First-principles data

At the r²SCAN+rVV10 level, S50Ga20Si16Ge14 glass (remark: a learned potential made the glass; this method failed its lab check; its conductivities tend to be low) shows a Allen-Feldman thermal conductivity (100 K) of 0.215 W/(m K), a Allen-Feldman thermal conductivity (150 K) of 0.244 W/(m K), a Allen-Feldman thermal conductivity (200 K) of 0.258 W/(m K), a Allen-Feldman thermal conductivity (250 K) of 0.266 W/(m K), a Allen-Feldman thermal conductivity (400 K) of 0.276 W/(m K) and a Allen-Feldman thermal conductivity (500 K) of 0.279 W/(m K).
At the r²SCAN+rVV10 level, amorphous B63Ca37 oxide (remark: a learned potential made the glass) shows a harmonic heat capacity (100 K) of 0.332 J/(g K), a harmonic heat capacity (150 K) of 0.493 J/(g K), a harmonic heat capacity (200 K) of 0.620 J/(g K), a harmonic heat capacity (250 K) of 0.725 J/(g K), a harmonic heat capacity (300 K) of 0.812 J/(g K) and a harmonic heat capacity (400 K) of 0.948 J/(g K).